Calculated properties

At the HSE level, zinc incorporated on the aluminum sublattice adjacent to zirconium incorporated on the aluminum sublattice in AlN (aluminum nitride) (charge -1, spin 1/2, about Cs symmetry, nucleus: Al with 4 N at 1.87 to 1.88 Å, 2.95 Å from the atom with the most spin, mean of 2 alike) shows a quadrupole coupling constant C_Q(²⁷Al) of 2.60 MHz, an asymmetry of the EFG tensor of 0.71, a site spin magnetisation (Voronoi-cell integration) of 0.018 electrons, a N_s↑ − N_s↓ in the atom's PAW sphere of 0.001 electrons, a p contribution to the site's PAW-sphere spin magnetisation of 0.001 electrons and an atomic d spin population ρ_d (PAW sphere) of 0.005 electrons. At the ωB97M-V/SMD//B3LYP-D4 level, the oxidation of Si(OH)2F-CH2SiH3 at the Si-C bond by CH₃CO₃H in water (a cluster model of SiC or SiCO) (stepwise oxidative pathway, 1 M etchant, 3 added explicit waters) (remark: this method missed its lab check; probably too high, as this functional overestimates saddles with a long O-O bond) shows a gas-phase electronic term ΔE‡_gas of the Gibbs energy of activation at 25 °C of 79.3 kJ/mol, an implicit solvation term in ΔG‡ (25 °C) of 2.9 kJ/mol, a ZPE contribution to ΔG‡ at 25 °C of 8.4 kJ/mol, a thermal enthalpy contribution to ΔG‡ at 25 °C of -4.8 kJ/mol and an entropic barrier −TΔS‡ at 25 °C of 65.5 kJ/mol. At the LAK ΔSCF on r²SCAN geometries level, a Ga atom (neighbours O at 1.87, 1.89 and 1.94 Å; H at 1.54 Å; nearest metal Ga at 3.04 Å; 1.54 Å from the defect) at an O vacancy with one H 2.0 Å away (charge -1; as H on metal; the missing O was bonded to 3 Ga; the metals nearest to the vacant site are Ga at 1.2 Å, Ga at 1.5 Å, Ga at 2.9 Å, Ga at 3.3 Å and Ga at 3.5 Å) in amorphous Ga-Zn oxide (Ga:Zn = 5:1) (remark: not checked against measurements; a learned potential made the glass; metals trap two of the electrons; includes a lasting rearrangement of the glass; without the cell's charged background, about 0.2 eV higher per unit of positive charge) shows a Ga 2p XPS binding energy shift vs. the mean over Ga atoms in the defect-free film of -0.07 eV. At the r²SCAN ΔSCF on r²SCAN+rVV10 geometries level, a surface Zn atom (bonded to 3 O, and to Cl of the adsorbate; 1.4 Å below the adsorbate-free surface's top heavy atom; one of 2 alike) beside reacted HCl (split into Cl (on Zn) and H (on O)) on hydroxyl-terminated wurtzite ZnO(0001) with bridging OH at a surface density of 5.6 nm⁻² (coverage 0.92 × 10¹⁴ cm⁻²) (remark: its lab check passed, but had no case like this; the slab has an unscreened polarization field; the slab's own field lowers the top's lines by roughly 0.2 eV against the substrate's; its calibration, in a metal, may not carry over; other products may be lower) shows a Zn 2p3/2 core-level binding energy (CLBE, from the surface's pre-adsorption vacuum level, aligned to one measured peak) of 1024.58 eV. At the r²SCAN level, a Ga atom (bonded to 4 O; 3.47 Å from the defect) at interstitial H (charge -1; as a hydroxyl; nearest metals Ga at 2.5 Å, Ga at 2.5 Å, Ga at 2.6 Å, Ga at 3.0 Å and Ga at 3.1 Å) in gallium zinc oxide (amorphous, 2 Ga per 1 Zn) (remark: not checked against measurements; a learned potential made the glass; metals trap two of the electrons; includes a lasting rearrangement of the glass; without the cell's charged background, about 0.2 eV higher per unit of positive charge; with the core hole its sign may differ) shows a ΔE_B(Ga 1s, initial state) with respect to the pristine-film Ga average of 0.06 eV and an initial-state ΔBE(Ga 1s) vs. the same atom without the defect of -0.10 eV. At the r²SCAN+rVV10//rev-vdW-DF2 level, the reaction ZrCpCl3* → Zr(cyclo[CCHCHCHCH])Cl3* + H* on Al-terminated D023-ZrAl3(110) (remark: this method puts whole depositions too far uphill) shows an energy change of the surface reaction, each species adsorbed on its own of -0.29 eV. According to LDA, monoclinic (P21/c) HfO2 with La on 6.25% of the cation sites and compensating vacancies on 1.56% of the O sites, with the dopants filling adjacent cation planes in turn, normal to the polar phase's b axis (stress-free, Hf30La2O63 cell) (remark: not checked against measurements) has a minimum pseudocubic lattice parameter of 5.074 Å, a median of the three pseudocubic lattice parameters of 5.172 Å and a largest of the three pseudocubic cell lengths of 5.224 Å. According to GGA-PBEsol, gallium diffusing interstitially in theta-Al2O3 (path: the lowest for long-range travel along one line, charge +3) (remark: a rival form or path lies close; not checked against measurements) has a migration volume (positive if pressure raises the barrier) of -0.4 Å³, a rate of change of the diffusion barrier with equibiaxial tensile strain in the (001) plane of -51 meV/% and a strain derivative of the migration barrier for uniaxial stress along [100] (tensile strain positive) of 7 meV/%. At the r²SCAN+rVV10 level, calcium- and zirconium-codoped wurtzite GaN, with 16.7% and 16.7% of cation sites occupied, respectively ((0001)-oriented film at +2% biaxial strain, single Ga32Ca8Zr8N48 special quasirandom structure, lowest unconstrained polarization-switching path found for 48 formula units) shows a transition-state volume per cation of 26.53 Å³, a lattice parameter ratio c/a of the transition-state structure of 1.528 and a calculated bandgap (at the transition state) of 1.55 eV. At the r²SCAN level, interstitial oxygen near the 4H-SiC(1-100)/SiO2 interface (5.5 Å into 4H-SiC from interface 2, configuration with 1 C + 1 Si neighbours in the 0 state and 4 Si neighbours in the -2 state) (remark: one site in one model; one charge is only metastable; the same calculation in HSE06 missed its lab check) shows a (0/-1) charge transition level above the VBM of 4H-SiC of 2.97 eV. According to ωB97M-V//r²SCAN+rVV10, the reaction O-GaCl2* + Sb(SiMe3)3 → O-GaCl(Sb(SiMe3)2)* + SiMe3Cl (ligand swap with a co-reactant; following O-H* + GaCl3 → O-GaCl2* + HCl; the grafted Ga is bonded to one O and one OH of the surface) on hydroxylated (101) surface of α-cristobalite SiO2, 4.9 OH nm⁻², all single silanols (surface supercell of 1.63 nm²) (remark: not checked against measurements) has an E_ads of the unreacted molecule (negative = bound) of -1.50 eV, an energy of reaction between isolated reactants and isolated products of -0.61 eV, an overall reaction energy at the best site found, separated reactants to separated products of -1.06 eV, an E(adsorbed products) − E(separated reactants), before desorption of -1.37 eV and an E_des of the gaseous product of 0.76 eV. According to BEEF-vdW on rescaled rev-vdW-DF2 geometries, subsurface interstitial N under the ferromagnetic Ni(111) surface (2.1 N atoms/nm², lowest-energy site 2.15–4.3 Å below the surface) (remark: the same calculation in rev-vdW-DF2 missed its lab check on pure metals) has an E_abs(N) vs. NH3(g) − 3/2 H2(g) (exothermic if < 0) of 1.86 eV and an energy relative to adsorbed N of 1.02 eV. According to HSE06 on r²SCAN geometries, a Zn atom (bonded to 3 O and 1 H; to 4 O without the defect; 1.71 Å from the defect) at interstitial H (charge -1; as H on metal; nearest metals Zn at 1.6 Å, Zn at 1.7 Å, In at 2.8 Å, Zn at 2.8 Å and Zn at 3.3 Å) in indium zinc oxide (amorphous, 1 In per 2 Zn) (remark: such values missed their lab check; a learned potential made the glass; usually not the lowest form at this charge) has a C_Q(⁶⁷Zn) of 23.1 MHz. According to HSE, vanadium incorporated on the aluminum sublattice in AlSb (aluminum antimonide) (remark: this method missed its lab check on levels) has a full width at half maximum of the emission band at room temperature for hole capture at charge -1 of 0.22 eV. At the rev-vdW-DF2 + harmonic transition-state theory level, inward N diffusion at stepped Rh(211) (N_ads → N_sub for the weakest-bound of 4 adatoms per cell (5.6 atoms nm⁻²), minimum-energy sites, subsurface site taken within the first 2.15 Å, coadsorbates staying on the surface) (remark: not checked against measurements; metastable, as a structure with two adatoms bonded lies lower) shows a log₁₀ k (T = 200 °C, k in s⁻¹) of 1.2, a log₁₀ k (T = 300 °C, k in s⁻¹) of 3.2 and a log₁₀ k (T = 400 °C, k in s⁻¹) of 4.5. At the r²SCAN with semicore states level, an O atom (bonded to 2 In and 1 Ga at 1.86 to 2.14 Å) (the highest in coupling of 3 such) in amorphous In-Ga-Zn oxide (In:Ga:Zn = 2:3:1) (defect-free, quenched sample 3) (remark: such values missed their lab check; a learned potential made the glass) shows an oxygen-17 quadrupolar coupling C_Q of 5.04 MHz. According to HSE06 on r²SCAN+rVV10 geometries, layered hexagonal (held flat) GaN with Zn on 16.7% of the cation sites and Hf on 16.7% of the cation sites (clamped to the wurtzite phase's (0001) plane at -2% biaxial strain, one quasi-random Ga32Zn8Hf8N48 cell) (remark: not checked against measurements) has a valence band maximum relative to that of the wurtzite film, aligned at the anions of -0.05 eV and a conduction-band edge referenced to that of the wurtzite film, with anion-site alignment of -0.07 eV. At the HSE06 ΔSCF level, an O atom (bonded to 2 Zr at 2.05 to 2.15 Å and 1 Hf at 2.21 Å; 1.5 Å from the defect's centre; 3.2 Å into the amorphous Hf0.5Zr0.5O2 from the interface) at an O vacancy (charge +2; 2.7 Å into the amorphous Hf0.5Zr0.5O2 from the interface) in a stack of a-Hf0.5Zr0.5O2/a-SiO2 stack (remark: atoms' shifts narrowly missed their lab check; one small model of the interface; includes a wider rearrangement of the stack; atoms move off their sites) shows an O 1s BE shift vs. the same atom without the defect of 0.46 eV. According to r²SCAN+rVV10, the reaction O-H* + O-Sn(NMe2)3* → (O)2Sn(NMe2)2* + HNMe2 (later ligand exchange; following O-H* + Sn(NMe2)4 → O-Sn(NMe2)3* + HNMe2; the grafted Sn is bonded to one O and one OH of the surface) on hydroxyl-covered β-Ga2O3(010) surface bearing 5.8 terminal and 5.8 bridging OH groups nm⁻² (surface supercell of 1.37 nm²) (remark: this method missed its lab check on barriers; a higher saddle may lie on the way; the path ends above the lowest product, and the step's own rise may be far lower) has an overall energy barrier including desorption (largest rise from any state to a later one) of 1.66 eV. At the r²SCAN+rVV10//rev-vdW-DF2 level, the reaction N2H4* → 2 NH2* on Ru(0001) precovered with 1.3 dmpd per nm² (1.59 nm² cell, dmpd: 2,4-dimethylpentadienyl) (remark: the same calculation in rev-vdW-DF2 missed its lab check on clean surfaces' barriers) shows a reaction barrier measured from the adsorbed reactant of 0.36 eV and a reverse activation barrier from the separately adsorbed products of 2.23 eV. At the r²SCAN on r²SCAN+rVV10 geometries level, a freestanding anatase (I41/amd) TiO2 (101) slab with 6 cation layers (2 × 1 lateral supercell, no passivation, Sr_Ti ×1 and V_O ×1 per 39 Å² cell, dopants in the mid-slab layers) (remark: not checked against measurements) shows a solution energy (taking up rock-salt SrO and giving off rutile TiO2) of 1.338 eV per Sr and a magnitude of the dopant-induced change in the vacuum potential step across the slab of 0.43 eV. At the r²SCAN molecular dynamics level, one impact of a neutral 25 eV He atom on bare W(100) (incident along the normal, on a line that passes 1.45 Å from W at the top and 1.35 Å from W 1.5 Å below the top, slab at 0 K, at the moment of the greatest force on the projectile) (remark: the total energy wasn't well conserved; one trajectory, not a mean) shows an E_kin of the projectile of 4.95 eV. At the r²SCAN level, α-Ga2O3 (R-3c) with Nb on 1.56% of the Ga sites (6.5×10²⁰ cm⁻³) (periodic array of neutral dopants, at the undoped r2SCAN lattice, site symmetry 3) (remark: not checked against measurements) shows a mean nearest-neighbour distance of niobium of 2.103 Å, a shortest bond length around Nb of 2.060 Å, a longest bond length around Nb of 2.145 Å, a displacement of the Nb atom from its ideal lattice site of 0.00 Å, a supercell magnetic moment per dopant atom of 1.89 μB and a mean NN distance d_NN of the replaced atom (undoped host) of 1.999 Å. At the DD-RSH-CAM level, interstitial argon in YAG (Al5O12Y3) (remark: the carriers may be the host's own; a lower state may be missing; the guest may have taken a host atom's site; the host's gap may be too wide; this method missed its lab check) shows a trap level E_t − E_v (+2/0) of 3.93 eV and a trap depth E_c − E_t (+2/0) of 4.15 eV.